Q: What does r2SCAN meta-GGA give for InAl₃PSb₃ in R3m (uniaxial [112̄0] strain of -1%) (remark: without LO-TO splitting)?
A: The highest-frequency Γ mode without LO–TO splitting is 423 cm-1.

Q: What does mBEEF give for Mg₆AuZn in I4/mmm?
A: The E_form is -0.22 eV/atom.

Q: What does DFT (PBEsol) give for NaCaAt₃ in P6₃/mmc (P = 1 GPa) (remark: doubtful: two programs disagree under PBEsol)?
A: The linear birefringence (e-ray index minus o-ray index) is -0.069.

Q: What does LDA (VWN) give for NaHTe in P2₁/m?
A: The calculated minimum direct energy gap is 2.053 eV.